Calculated properties

Within r2SCAN, with a core hole, Sc3C2 (space group R-3m) (element: Sc) is found to have a mean Sc 2p3/2 core-level binding energy from core-hole calculations of 398.10 eV and a maximum Sc 2p3/2 BE difference between sites of 0.07 eV. Within r2SCAN, with a core hole, RuSc6Te2 (space group P-62m) is found to have a mean Sc 2p3/2 core-level binding energy from core-hole calculations of 398.55 eV and a maximum Sc 2p3/2 BE difference between sites of 0.40 eV.